Computed values

formula, case, theory, remark, initial-state contribution to the O 1s binding energy shift from the average over O atoms in the defect-free film [eV], "O 1s binding energy shift in the initial-state approximation, relative to the same atom without the defect [eV]"
non-crystalline Ga-Zn oxide of metal composition Ga:Zn = 1:1, "O atom (bonded to 4 Zn; 3.10 Å from the defect) at an O vacancy holding one H (charge -1; as H on metal; the missing O was bonded to 1 Ga and 3 Zn; nearest metals Ga at 1.8 Å, Zn at 2.6 Å, Zn at 2.6 Å, Zn at 2.7 Å and Ga at 2.8 Å)", r2SCAN, "not checked against measurements; a learned potential made the glass; metals trap two of the electrons; includes a lasting rearrangement of the glass; without the cell's charged background, about 0.2 eV higher per unit of positive charge; with the core hole its sign may differ", -0.27, 0.05
non-crystalline Ga-Zn oxide of metal composition Ga:Zn = 1:2, "O atom (bonded to 1 Ga and 3 Zn; 3.34 Å from the defect) at an O vacancy holding two H (charge 0; as two H on metals; the missing O was bonded to 4 Zn; nearest metals Zn at 1.6 Å, Zn at 1.8 Å, Zn at 2.3 Å, Zn at 2.6 Å and Zn at 3.4 Å)", r2SCAN, not checked against measurements; a learned potential made the glass; with the core hole its sign may differ, 0.04, -0.06
a-InGaZnO (In:Ga:Zn = 1:2:1), "O atom (bonded to 1 In and 2 Ga; 3.61 Å from the defect) at interstitial H (charge +1; as a hydroxyl; nearest metals Ga at 2.4 Å, Ga at 2.8 Å, Ga at 2.8 Å, Zn at 2.8 Å and Ga at 2.9 Å)", r2SCAN, "not checked against measurements; a learned potential made the glass; includes a lasting rearrangement of the glass; without the cell's charged background, about 0.2 eV higher per unit of positive charge; with the core hole its sign may differ", 0.04, 0.05
non-crystalline In-Ga oxide of metal composition In:Ga = 1:5, "O atom (bonded to 3 Ga; 3.53 Å from the defect) at interstitial H (charge -1; as H on metal; nearest metals Ga at 1.5 Å, Ga at 2.7 Å, Ga at 2.8 Å, Ga at 2.9 Å and Ga at 3.1 Å)", r2SCAN, "not checked against measurements; a learned potential made the glass; usually not the lowest form at this charge; without the cell's charged background, about 0.2 eV higher per unit of positive charge; with the core hole its sign may differ", -0.15, 0.07
a-InGaZnO (In:Ga:Zn = 2:3:1), "O atom (bonded to 3 In and 1 Zn; 2.62 Å from the defect) at an O vacancy (charge 0; the missing O was bonded to 3 In and 1 Ga; nearest metals In at 1.7 Å, In at 2.3 Å, Ga at 2.5 Å, Ga at 2.8 Å and In at 2.8 Å)", r2SCAN, not checked against measurements; a learned potential made the glass; with the core hole its sign may differ, 0.48, 0.27
non-crystalline In-Zn oxide of metal composition In:Zn = 1:2, "O atom (bonded to 1 In and 3 Zn; to 2 In and 2 Zn without the defect; 2.90 Å from the defect) at interstitial H (charge -1; as a hydroxyl; nearest metals Zn at 2.2 Å, Zn at 2.2 Å, Zn at 2.6 Å, In at 2.7 Å and In at 2.9 Å)", r2SCAN, "not checked against measurements; a learned potential made the glass; it may ionize in a larger cell; metals trap two of the electrons, and in HSE06 such forms are almost never as stable as charge +1; without the cell's charged background, about 0.2 eV higher per unit of positive charge; with the core hole its sign may differ", -0.04, -0.62
amorphous In-Ga-Zn oxide (In:Ga:Zn = 1:4:1), "O atom (bonded to 2 Ga and 1 Zn; 2.84 Å from the defect) at interstitial H (charge -1; as H on metal; nearest metals Ga at 1.7 Å, Zn at 1.9 Å, Ga at 2.5 Å, Ga at 2.6 Å and Ga at 3.2 Å)", r2SCAN, "not checked against measurements; a learned potential made the glass; usually not the lowest form at this charge; without the cell's charged background, about 0.2 eV higher per unit of positive charge; with the core hole its sign may differ", -0.06, 0.11
non-crystalline Ga-Zn oxide of metal composition Ga:Zn = 2:1, "O atom (bonded to 2 Ga and 1 Zn; to 2 Ga and 2 Zn without the defect; 1.79 Å from the defect) at an O vacancy (charge 0; the missing O was bonded to 3 Ga; nearest metals Ga at 1.4 Å, Ga at 2.2 Å, Ga at 2.8 Å, Zn at 3.3 Å and Ga at 3.3 Å)", r2SCAN, not checked against measurements; a learned potential made the glass; with the core hole its sign may differ, 0.51, 0.00